DFT results

r2SCAN meta-GGA gives an O vacancy with added NH near the interface of amorphous La2O3 on amorphous SiO2 (1.8 Å into the amorphous La2O3 from interface 1) (remark: one site in one model; a metastable level in HSE06; the glass itself may hold the carrier; the same calculation in HSE06 missed its lab check) a trap energy E_T − E_V for the +1/0 transition, with respect to the a-La2O3 valence band of 0.53 eV and a trap energy E_T − E_V for the 0/-1 transition, with respect to the a-La2O3 valence band of 3.54 eV.

HSE06 hybrid DFT gives near-interfacial H_i defect in an a-La2O3/a-HfO2 stack (d = 1.2 Å from interface 1 into a-La2O3, bonding: 1 O (q = +1), 3 La (q = -1)) (remark: one site in one model; includes a wider rearrangement of the stack; not converged with the cell's size; this method missed its lab check) a trap energy E_T − E_V for the +1/-1 transition, with respect to the a-La2O3 valence band of 3.01 eV, an E_C − E_t (+1/-1, a-La2O3) of 1.71 eV, a trap energy E_T − E_V for the +1/-1 transition, with respect to the a-HfO2 valence band of 3.70 eV and an E_C − E_t (+1/-1, a-HfO2) of 1.85 eV.